Calculations on Ga₂Al₂SiO₈ (space group C2/m) (+1.6% biaxial strain in the (001) plane) with PBE (remark: doubtful) yield a hole conductivity effective mass (directional harmonic mean) of 3.617 m0.